Formula; Space group; Theory; Result
molybdenum(IV) telluride; #187; r2SCAN+rVV10; "elastic constant C11 126 GPa; elastic constant C12 34.3 GPa; elastic constant C13 13.8 GPa; elastic constant C33 35.1 GPa; elastic constant C44 8.4 GPa"
WRu₂Ba₄O₁₂; #160; r2SCAN + SOC; "MAE density 1.00 MJ/m³; magnetic anisotropy energy (MAE) 0.82 meV per magnetic atom"
gamma-selenious anhydride; #26; r2SCAN+rVV10; "Bader volume averaged over Se sites 14.0 Å3; Bader volume averaged over O sites 13.8 Å3"
GaMn₆ZrGe₅; #187; r²SCAN; "V_zz(Zr) -1.13 ×10²¹ V/m²; EFG asymmetry parameter η at the Zr site 0.00; size of the Zr NMR quadrupolar coupling C_Q 4.81 MHz; highest nuclear quadrupole resonance frequency of zirconium 1.44 MHz; V_zz(Mn) -5.34 ×10²¹ V/m²; EFG asymmetry parameter η at the Mn site 0.55"
SnZnGe₂Cl₈; #2; HSE; calculated bandgap 3.79 eV
Ba2ScAlTe5; Cmc21; r2SCAN+rVV10; "effective mass of holes in the b direction 0.48 m_0; hole eff. mass (c direction) 1.4 m_0; hole effective mass along [100] 1.6 m_0"
PtIrRh₂; #123; r²SCAN; "plasma energy 7.70 eV; √⟨v_F²⟩ 5.55 ×10⁵ m/s; ρλ 4.89 ×10⁻¹⁶ Ω m²; smallest principal plasma frequency 6.68 eV; largest principal value of ω_p 8.17 eV; product of bulk resistivity and mean free path (ρ_0λ) along the optimal axis 4.34 ×10⁻¹⁶ Ω m²"
CdCa₄O₅; #12; r²SCAN; "V_zz(Cd) -0.152 ×10²¹ V/m²; EFG asymmetry parameter η at the Cd site 0.14"